Calculated properties

Sr12Al14O33 (I-4) | r2SCAN0, of the electrons alone, at long wavelengths | birefringence: 0.009 | refractive index: 1.591
O$_{16}$Sn$_7$Zr (Immm, orthorhombic) | HSE06, of the electrons alone, at long wavelengths | birefringence: 0.104 | refractive index: 1.985
N$_2$OTi$_2$ (P1, triclinic) | r2SCAN, of the electrons alone, at long wavelengths | birefringence: 0.039 | refractive index: 3.158
Li$_3$O$_6$SbZn$_2$ (C2/m, monoclinic) | HSE06, of the electrons alone, at long wavelengths | birefringence: 0.140 | refractive index: 1.854
Ga$_2$MgN$_4$Si (I-42m, tetragonal) | r2SCAN, of the electrons alone, at long wavelengths | birefringence: 0.016 | refractive index: 2.184
Cr$_2$Fe$_5$Li$_5$O$_{12}$ (C2, monoclinic) | HSE06, on the structure from r2SCAN+U, of the electrons alone, at long wavelengths | birefringence: 0.169 | refractive index: 2.292
silver sulfite (P2$_1$/c, monoclinic) | r2SCAN, of the electrons alone, at long wavelengths | birefringence: 0.144 | refractive index: 2.061
2H-silver aluminate | r2SCAN0, of the electrons alone, at long wavelengths | birefringence: 0.099 | refractive index: 2.138
SrTa2O6 (Pnma) | r2SCANh, of the electrons alone, at long wavelengths | birefringence: 0.167 | refractive index: 2.064
lanthanum zirconate (Fd-3m, cubic) | r2SCANh, of the electrons alone, at long wavelengths | birefringence: 0.000 | refractive index: 2.061
β-N$_2$SZr$_2$ | r2SCANh, of the electrons alone, at long wavelengths | birefringence: 0.007 | refractive index: 2.840
GeIn$_4$Se$_4$ (Pa-3, cubic) | r2SCAN, of the electrons alone, at long wavelengths | birefringence: 0.000 | refractive index: 2.989